{"compound": "Ag₂Mn₂AsS₆", "space_group": "C2/c", "method": "PBEsol", "volume [A^3/atom]": 18.1}
{"compound": "Al₂Co", "space_group": "I4/mmm", "method": "MACE-MPA-0 (machine-learned potential)", "remark": "without LO-TO splitting", "highest phonon wavenumber at q = 0 (without LO–TO splitting) [cm-1]": 437}
{"compound": "AlO", "space_group": "Imm2", "system": "-2% biaxial strain in the (010) plane", "method": "HSE06", "calculated minimum direct band gap [eV]": 3.161, "directionally averaged hole effective mass (harmonic mean) [m_e]": 1.207, "energy relative to the unstrained structure [meV/atom]": 10.14, "average in-plane stress (tensile positive) [GPa]": -5.496}
{"compound": "PbMgSSe", "space_group": "R3m", "method": "GLLB-SC", "average electron effective mass [m_e]": 0.31}
{"compound": "Sc2Cu6Ge", "space_group": "C2/m", "system": "at 3 GPa", "method": "PBEsol", "density of states within about 0.2 eV of the Fermi energy [states/eV per atom]": 0.526}
{"compound": "ordered Ag₂CdSn₀.₅Ge₀.₅S₄", "space_group": "Pm", "system": "at p = 4.5 GPa", "method": "r2SCAN", "average electron effective mass [m_e]": 0.16}
{"compound": "As₂NbTe₃", "space_group": "P3̄m1", "method": "r²SCAN+rVV10", "density of states within about 0.4 eV of the Fermi energy [states/eV per atom]": 0.474}
{"compound": "Cu₂ScCaGe₂", "space_group": "P3̄m1", "method": "r²SCAN-L", "remark": "doubtful: it includes the strain energy of another functional's geometry", "heat of formation [eV atom⁻¹]": -0.58}
{"compound": "YScTi2V2Ir4", "space_group": "C222", "system": "-4.5% biaxial strain in the (001) plane", "method": "r2SCAN", "volume [A^3/atom]": 17.5}
{"compound": "SnCo₆Cr", "space_group": "P4/mmm", "method": "MS1", "remark": "doubtful", "heat of formation [eV atom⁻¹]": 0.00}
{"compound": "ordered CdSe₀.₅Te₀.₅", "space_group": "R3m", "method": "PET-OMat-S (machine-learned potential)", "volume [A^3/atom]": 33.0}
{"compound": "hexagonal diamond Si", "space_group": "P6₃/mmc", "method": "PBEsol", "calculated minimum direct band gap [eV]": 0.960, "experiment": "Si (diamond, Fd-3m): smallest direct gap 3.4 eV (approximate)"}
{"compound": "MoZrCN", "space_group": "R3m", "method": "LDA", "density of states within about 0.2 eV of the Fermi energy [states/eV per atom]": 0.384, "mean Fermi velocity ⟨vF⟩ [10⁵ m/s]": 4.875}
{"compound": "RhIrBaO₆", "space_group": "P3̄1m", "method": "PBEsol", "volume [A^3/atom]": 14.7}
{"compound": "Ag₇Cu₂", "space_group": "P3̄1m", "method": "PBEsol", "density of states within about 0.2 eV of the Fermi energy [states/eV per atom]": 0.240}
{"compound": "A15 V3Ir", "space_group": "Pm-3n", "system": "+2.4% biaxial strain in the (110) plane", "method": "r2SCAN", "energy relative to the unstrained structure [meV/atom]": 20.92, "average in-plane stress (tensile positive) [GPa]": 10.15}
{"compound": "eriochalcite (H₄CuO₂Cl₂)", "system": "at p = 5 GPa", "method": "LDA+U", "remark": "doubtful", "average electron effective mass [m_e]": 1.77}
{"compound": "NiCo₄Fe₄Re", "space_group": "P4mm", "method": "OFR2", "net spin moment [μB per atom]": 1.81}
{"compound": "ordered VPdGe₀.₅Si₀.₅", "space_group": "Pmc2₁", "method": "AM05", "net spin moment [μB per atom]": 0.30}
{"compound": "C₃H₃IN₂O₃", "space_group": "P2₁/m", "system": "at p = 4.5 GPa", "method": "r²SCAN+D3(BJ)", "lowest q = 0 optical phonon frequency ν_opt (minus sign if imaginary) [cm-1]": 58.88}
{"compound": "PdBaSi", "space_group": "P2₁3", "method": "PET-OMat-S (machine-learned potential)", "volume [A^3/atom]": 25.9}
{"compound": "ZnAg₂Gd", "space_group": "C2/c", "method": "HSE06", "density of states within about 0.2 eV of the Fermi energy [states/eV per atom]": 0.364, "spin polarisation of the electronic states near the Fermi level [%]": -1.84, "largest atomic spin magnetic moment [Bohr magnetons]": 7.170}
{"compound": "PdSe₂", "space_group": "P2₁/c", "system": "under biaxial strain of -1% in the (010) plane", "method": "optB88-vdW", "energy relative to the unstrained structure [meV/atom]": 1.542, "average in-plane stress (tensile positive) [GPa]": -1.063}
{"compound": "KGeVCl₆", "space_group": "C2", "system": "up-up-down-down spin configuration", "method": "SCAN0", "remark": "doubtful", "E − E(FM start) [meV per V atom]": -5.823}
{"compound": "Zn₂Be₂NaP₃", "space_group": "C2/m", "system": "ordering with R3̄m symmetry, 67% of pairs unlike", "method": "r2SCAN", "volume [A^3/atom]": 16.5}
{"compound": "CsH", "space_group": "Pm3̄m", "system": "under biaxial strain of +1% in the (111) plane", "method": "PBEsol", "ε(0)": 14.3}
{"compound": "ZrPoTe", "space_group": "P6₃mc", "method": "HSE06+D3(BJ)", "calculated band gap [eV]": 0.00}
{"compound": "Hg₃PbSTe₃", "space_group": "R3m", "method": "HSE06", "remark": "doubtful: it includes the strain energy of another functional's geometry", "heat of formation [eV atom⁻¹]": -0.20}
{"compound": "PdMnFe₂", "space_group": "Fm3̄m", "system": "at p = 5 GPa", "method": "r2SCAN", "remark": "doubtful", "volume [A^3/atom]": 13.0}
{"compound": "Hf2B3", "space_group": "Cmcm", "method": "PBEsol", "density of states within about 0.2 eV of the Fermi energy [states/eV per atom]": 0.324}
{"compound": "Ru₇Ti₂", "space_group": "Fmmm", "method": "SevenNet-l3i5 (machine-learned potential)", "remark": "without LO-TO splitting", "highest phonon wavenumber at q = 0 (without LO–TO splitting) [cm-1]": 284}
{"compound": "BiRuCa₂O₆", "space_group": "C2/m", "method": "HSE12", "net spin moment [μB per atom]": 0.30}